Calculated properties

Formula & Space group & Case & Theory & Remark & Result \\
\hline
rhombohedral AcCsS$_2$(11$\bar{2}$0) slab & R$\bar{3}$m & 6.6 Å film & HSE06 & - & ionization energy 4.25 eV \\
rhombohedral Hf$_5$N$_8$Sc$_3$ & R$\bar{3}$m & - & HSE06 & - & density of states within about 0.4 eV of the Fermi level 0.214 states/eV per atom \\
monoclinic HfNbNiSi$_2$ & C2/m & Mn-on-Ni substitution (Mn$_{Ni}$), 1 in 6 & r2SCAN+SOC & - & density of states within about 0.4 eV of the Fermi level 0.485 states/eV per atom \\
NbTi3O8 & Cm & - & r²SCAN & - & density of states within about 0.4 eV of the Fermi level 0.525 states/eV per atom \\
Cd3Se2S & F222 & - & PET-OMat-S (machine-learned potential) & - & shear modulus (Hill average) 15.94 GPa; Young's modulus (Hill average) 42.97 GPa; Poisson's ratio (Hill average) 0.348; longitudinal speed of sound in a polycrystal 3.658 km/s; transverse speed of sound in a polycrystal 1.768 km/s; elastic Debye temperature 193.4 K \\
rhombohedral CdPb$_2$Se$_4$Sn(11$\bar{2}$0) slab & R3m & 4.2 Å film & LDA & doubtful: it includes the strain energy of another functional's geometry & surface energy 0.29 J/m2 \\
tetragonal B$_2$RuTi$_2$(100) slab & P4/mbm & 5.8 Å film & HSE06 & doubtful: it includes the strain energy of another functional's geometry & surface energy 3.91 J/m2 \\
CsCl-type ruthenium monosilicide & Pm$\bar{3}$m & In-on-Ru substitution (In$_{Ru}$), 1 in 16 & AM05 & doubtful: it includes the strain energy of another functional's geometry & substitution energy 5.13 eV \\